| Formula | System | Theory | Remark | Quadrupole coupling C_Q of ¹⁷O [MHz] |
|---|---|---|---|---|
| amorphous InGaZnO4 (cooled at 270 K/ps) | O atom (bonded to 2 In and 1 Ga; 3.74 Å from the defect) at an O vacancy holding two H (charge +2; as one H on metal and a hydroxyl; the missing O was bonded to 1 In, 1 Ga and 2 Zn; nearest metals Ga at 1.8 Å, Zn at 2.1 Å, In at 2.3 Å, Zn at 2.5 Å and Zn at 3.3 Å) | LAK on r²SCAN geometries | such values missed their lab check; a learned potential made the glass | 4.48 |